Calculated properties

[HSE06] diamond cubic elemental silicon (Fd-3m), defect pair of N at an interstitial site and substitutional C, in its lowest form at each charge: lowest principal value of the elastic dipole (positive if it expands the crystal) (charge +1, Fermi level at the valence band top) = -23.2 eV, middle principal value of the elastic dipole (positive if it expands the crystal) (charge +1, Fermi level at the valence band top) = -10.5 eV, highest principal value of the elastic dipole (positive if it expands the crystal) (charge +1, Fermi level at the valence band top) = -0.5 eV
[HSE06] wurtzite aluminium nitride, defect pair of an Al vacancy and a Zr atom occupying an Al lattice site, in its lowest form at each charge (remark: not checked against measurements): lowest principal value of the elastic dipole (positive if it expands the crystal) (charge -1, Fermi level at the valence band top) = -3.6 eV, middle principal value of the elastic dipole (positive if it expands the crystal) (charge -1, Fermi level at the valence band top) = 23.1 eV, highest principal value of the elastic dipole (positive if it expands the crystal) (charge -1, Fermi level at the valence band top) = 24.5 eV
[r2SCAN] zinc-blende GaP (F-43m), O on P's site next to Si on Ga's site, in its lowest form at each charge (remark: not checked against measurements): lowest principal value of the elastic dipole (positive if it expands the crystal) (charge 0) = -16.1 eV, middle principal value of the elastic dipole (positive if it expands the crystal) (charge 0) = -12.5 eV, highest principal value of the elastic dipole (positive if it expands the crystal) (charge 0) = 1.0 eV
[HSE06] argutite (germanium oxide), Ga atom occupying a Ge lattice site, in its lowest form at each charge (remark: the supercell may bias an open shell's anisotropy; not checked against measurements): lowest principal value of the elastic dipole (positive if it expands the crystal) (charge 0) = 4.2 eV, middle principal value of the elastic dipole (positive if it expands the crystal) (charge 0) = 7.2 eV, highest principal value of the elastic dipole (positive if it expands the crystal) (charge 0) = 8.0 eV
[HSE06] α-aluminium oxide (R-3c), Ag at an interstitial site, in the lowest form on its migration path (remark: a rival form or path lies close; the supercell may bias an open shell's anisotropy; not checked against measurements): lowest principal value of the elastic dipole (positive if it expands the crystal) (charge +2, Fermi level at the valence band top) = 19.5 eV, middle principal value of the elastic dipole (positive if it expands the crystal) (charge +2, Fermi level at the valence band top) = 27.5 eV, highest principal value of the elastic dipole (positive if it expands the crystal) (charge +2, Fermi level at the valence band top) = 55.0 eV
[r2SCAN] cubic scandium(III) oxide (Ia-3), O vacancy, in its lowest form at each charge (remark: not checked against measurements): lowest principal value of the elastic dipole (positive if it expands the crystal) (charge +2, Fermi level at the valence band top) = 1.0 eV, middle principal value of the elastic dipole (positive if it expands the crystal) (charge +2, Fermi level at the valence band top) = 3.6 eV, highest principal value of the elastic dipole (positive if it expands the crystal) (charge +2, Fermi level at the valence band top) = 6.3 eV
[HSE06] monoclinic zirconium oxide, defect pair of a Zr vacancy and a Nb atom occupying a Zr lattice site, in the lowest form on its migration path (remark: a rival form or path lies close; not checked against measurements): lowest principal value of the elastic dipole (positive if it expands the crystal) (charge -3, Fermi level at the valence band top) = -5.8 eV, middle principal value of the elastic dipole (positive if it expands the crystal) (charge -3, Fermi level at the valence band top) = 1.3 eV, highest principal value of the elastic dipole (positive if it expands the crystal) (charge -3, Fermi level at the valence band top) = 12.3 eV
[r2SCAN] diamond-cubic Ge (Fd-3m), Ta on Ge's site, in its lowest form at each charge: lowest principal value of the elastic dipole (positive if it expands the crystal) (charge 0) = 2.6 eV, middle principal value of the elastic dipole (positive if it expands the crystal) (charge 0) = 4.4 eV, highest principal value of the elastic dipole (positive if it expands the crystal) (charge 0) = 5.6 eV
[HSE06] cubic yttrium(III) oxide (Ia-3), Cl atom occupying an O lattice site, in its lowest form at each charge (remark: not checked against measurements): lowest principal value of the elastic dipole (positive if it expands the crystal) (charge +1, Fermi level at the valence band top) = 5.1 eV, middle principal value of the elastic dipole (positive if it expands the crystal) (charge +1, Fermi level at the valence band top) = 10.1 eV, highest principal value of the elastic dipole (positive if it expands the crystal) (charge +1, Fermi level at the valence band top) = 17.9 eV
[r2SCAN] 3C-carborundum, N at an interstitial site, in its lowest form at each charge (remark: the spin is unsure; not checked against measurements): lowest principal value of the elastic dipole (positive if it expands the crystal) (charge +1, Fermi level at the valence band top) = 5.8 eV, middle principal value of the elastic dipole (positive if it expands the crystal) (charge +1, Fermi level at the valence band top) = 14.3 eV, highest principal value of the elastic dipole (positive if it expands the crystal) (charge +1, Fermi level at the valence band top) = 25.1 eV
[HSE06] hafnium zirconate (Pc), defect pair of H at an interstitial site and a F atom occupying an O lattice site, an ordered alloy, in its lowest form at each charge (remark: not checked against measurements): lowest principal value of the elastic dipole (positive if it expands the crystal) (charge 0) = -1.1 eV, middle principal value of the elastic dipole (positive if it expands the crystal) (charge 0) = 4.5 eV, highest principal value of the elastic dipole (positive if it expands the crystal) (charge 0) = 8.0 eV
[HSE06] beta-trisilicon tetranitride (P63/m), defect pair of a Si vacancy and a N vacancy, in its lowest form at each charge (remark: not checked against measurements): lowest principal value of the elastic dipole (positive if it expands the crystal) (charge -1, Fermi level at the valence band top) = -24.2 eV, middle principal value of the elastic dipole (positive if it expands the crystal) (charge -1, Fermi level at the valence band top) = -7.7 eV, highest principal value of the elastic dipole (positive if it expands the crystal) (charge -1, Fermi level at the valence band top) = -4.6 eV